{"formula": "InOsMoLi", "sg": "#216", "xc": "r2SCAN+SOC", "formation energy [eV/atom]": -0.01}
{"formula": "NbTa4VC6", "sg": "#156", "xc": "DFT (r2SCAN)", "formation energy [eV/atom]": -0.69}
{"formula": "Sn2CSi5", "sg": "Cmm2", "xc": "DFT (r2SCAN)", "formation energy [eV/atom]": 0.35}
{"formula": "TaNiCo4", "sg": "F-43m", "xc": "RPA@PBEsol", "remark": "doubtful: it includes the strain energy of another functional's geometry", "formation energy [eV/atom]": -0.04}
{"formula": "NiMo3", "sg": "#65", "xc": "hybrid DFT (HSE06)", "remark": "doubtful: it includes the strain energy of another functional's geometry", "formation energy [eV/atom]": 0.13}
{"formula": "Mg3BN3 (magnesium boronitride)", "sg": "#123", "xc": "DFT-PBEsol", "formation energy [eV/atom]": -0.87}
{"formula": "BaLi4P2", "sg": "#166", "xc": "DFT (LDA)", "remark": "doubtful: it includes the strain energy of another functional's geometry", "formation energy [eV/atom]": -0.86}
{"formula": "Ti4N", "sg": "#221", "xc": "hybrid DFT (HSE06)", "remark": "doubtful: it includes the strain energy of another functional's geometry", "formation energy [eV/atom]": -0.81}